Calculated properties

[r2SCAN meta-GGA] WRh₂Pt in Amm2: bulk modulus K = 308 GPa
[r2SCAN+U] Ca2ScMoO6 in P21/c: calculated volume deformation potential of the minimum direct band gap = 1.57 eV, slope of ln(magnetic moment) vs. ln(volume) = 0.37, bulk modulus B = 164 GPa
[r2SCAN+rVV10] SrSn₂Se₄ in Pnma: average Bader volume of Sr = 20.2 Å3, average Bader volume of Sn = 23.1 Å3, average Bader volume of Se = 40.3 Å3
[r2SCAN meta-GGA] Ti6CuC4 in Cmcm: interband imaginary permittivity ε″ at 0.5 eV = 57, interband imaginary permittivity ε″ at 0.75 eV = 44, interband imaginary permittivity ε″ at 1 eV = 35, interband imaginary permittivity ε″ at 1.25 eV = 23, interband imaginary permittivity ε″ at 1.5 eV = 17, interband imaginary permittivity ε″ at 2 eV = 15